1. SiF3 adsorbed on Ru(0001): r2SCAN+rVV10//rev-vdW-DF2 (remark: the same calculation in rev-vdW-DF2 missed its lab check) formation energy (against HF(g), SiH4(g) and H2(g)) -5.47 eV
2. oxygen interstitial in a-InGaZnO4, at a site where it rests at charge 0 as a peroxide ion, with O bonded to Ga at 1.94 Å, In at 2.21 Å, and O bonded to In at 2.10 Å, Zn at 2.17 Å, Fermi level at the conduction band minimum, against ½O2: HSE06 (remark: a learned potential made the glass; not checked against measurements, and a related check on crystals missed; a single hole may be bound too weakly; one site in one model) formation energy (charge -1) 0.07 eV
3. SiHCl adsorbed on the Mo (110) facet: r2SCAN+rVV10//rev-vdW-DF2 (remark: the same calculation in rev-vdW-DF2 missed its lab check) formation energy (against SiH4(g), HCl(g) and H2(g)) -2.90 eV
4. cyclo[C(CHCH2)CHCHCHCH](ads) on Rh(111): r2SCAN+rVV10//rev-vdW-DF2 (remark: the same calculation in rev-vdW-DF2 missed its lab check; the slab's lower magnetic state isn't used) formation energy (against CH4(g) and H2(g)) 5.57 eV